* LuB4 (lutetium tetraboride) in P4/mbm, r2SCAN-relaxed structure: r2SCAN+SOC ρ₀λ product along a (constant mean free path approximation) 40.7 ×10⁻¹⁶ Ω m², c-axis ρ₀λ figure of merit in the constant-mean-free-path approximation 18.2 ×10⁻¹⁶ Ω m², ρ0λ from the directionally averaged conductivity in the constant-mean-free-path approximation 28.8 ×10⁻¹⁶ Ω m²
* 3C-SiC (F-43m) with Al on 0.926% of the C sites (4.5×10²⁰ cm⁻³), periodic array of neutral dopants, at the undoped r2SCAN lattice, no spin-orbit coupling: TASK on r2SCAN geometries (remark: not checked against measurements; one dopant per cell can't show mixed charge states) number of free charge carriers in the host bands per impurity atom 0.00
* SiH4 on fluorinated β-phase Ga2O3(010) with terminal and bridging F densities of 2.9 and 8.7 nm⁻², molecularly adsorbed at 0.73 per nm²: RPA@PBEsol//r2SCAN+rVV10 (remark: not checked against measurements; the surface is metastable, as it has a lower form) binding energy to the surface (negative if bound) -0.44 eV
* α-cristobalite SiO2(101) terminated by 4.9 non-geminal single silanol groups per nm², reaction O-SiMe3* + BCl3 → O-BCl2* + SiMe3Cl (inhibitor's displacement; following O-H* + SiMe3(NMe2) → O-SiMe3* + HNMe2; the grafted Si is bonded to one O of the surface), in-plane supercell area 1.63 nm²: transition-state theory on HSE06-D3(BJ)//r2SCAN+rVV10 (remark: not checked against measurements) log k (base 10, s⁻¹) referenced to the adsorbed state, T = 300 °C -5.8, log k (base 10, s⁻¹) referenced to the adsorbed state, T = 400 °C -3.2
* gaseous Nb(SH)5, name: pentakis(sulfanyl)niobium: PBE0-D3(BJ)//ωB97X-D3(BJ) (remark: not checked against measurements) vertical ionization energy 8.85 eV, adiabatic IE with rearrangement upon ionization 8.21 eV, vertical electron affinity 2.18 eV, AEA 2.94 eV, anion VDE 3.34 eV
* the gas-phase dissociative electron attachment e⁻ + HfCl(NMe2) → HfCl⁻ + NMe2: B2GP-PLYP-D3(BJ)//ωB97X-D3(BJ) (remark: not checked against measurements; the spin-orbit correction may lower a closed shell slightly too much) thermochemical onset at 0 K 3.88 eV
* one Ru atom adsorbed on the Ti(0001) slab with an applied equibiaxial tensile strain of 3%: RPBE (remark: not checked against measurements) minimum activation energy for surface diffusion by hopping 0.236 eV, activation energy for adatom exchange with a surface atom 1.133 eV
* adsorbate-free W(110), C atom (in C10H9ClHf; bonded to H, 2 C and Hf; one of 7 alike) of reacted HfCp2Cl2 (split into C10H9ClHf (on W), H (on W) and Cl (on W)), areal coverage of 0.88 per square nanometer: RPBE ΔSCF on r2SCAN+rVV10 geometries (remark: not checked against measurements; other products may be lower; a charge-transfer final state, so the main line may lie higher) core-level C 1s binding-energy shift (relative to C bonded to H, 2 C and Hf in gaseous HfCp2Cl2, after adding the adsorbate-free surface's work function) -0.76 eV